DFT results

Crystal & System & Functional & Remark & Result \\
\hline
amorphous InGaZnO4 (cooled at 3 K/ps) & O atom (bonded to 1 In and 2 Ga; 3.23 Å from the defect) at an O vacancy (charge +2; the missing O was bonded to 3 In; nearest metals In at 1.9 Å, In at 2.3 Å, In at 2.3 Å, Ga at 3.0 Å and Ga at 3.5 Å) & r²SCAN & such values missed their lab check; a learned potential made the glass & quadrupole coupling C_Q of ¹⁷O 2.26 MHz; field-gradient asymmetry η 0.47 \\
MgO & oxygen-site carbon, charge +2, spin 1, about C2v symmetry, nucleus: Mg with 6 O at 2.02 to 2.38 Å, 3.18 Å from the atom with the most spin, mean of 2 alike & DD-PBE0 on HSE06 geometries & this charge is never the stable one; the isotropic part lacks core polarization & isotropic ²⁵Mg hyperfine coupling a -0.72 MHz; axial ²⁵Mg hyperfine coupling b (A∥ = a + 2b) -0.20 MHz \\
polar orthorhombic (Pca21) HfO2 with La on 6.25% of the cation sites and F on 3.12% of the anion sites & stress-free, one quasi-random Hf30La2O62F2 cell, uniform polarization reversal with oxygen crossing the cation planes, through Pbcm & HSE06 on r²SCAN+rVV10 geometries & - & theoretical band gap (at the transition state) 5.69 eV \\
monoclinic ZrO$_{2}$ & zirconium-site ruthenium, net spin 3 μB at charge +1 and 2 μB at charge 0 & HSE06 + one-dimensional multiphonon theory & the host also self-traps holes; such values missed their lab check badly, and real capture can be far faster & direct multiphonon capture cross-section at 300 K (hole capture at charge 0) 3.7e-19 cm²; direct multiphonon capture cross-section at 150 K (hole capture at charge 0) 2.2e-19 cm²; direct multiphonon capture cross-section at 450 K (hole capture at charge 0) 9e-19 cm²; direct multiphonon capture coefficient at 300 K (hole capture at charge 0) 2.4e-12 cm³/s; activation energy of the capture cross-section near 300 K (hole capture at charge 0) 0.04 eV \\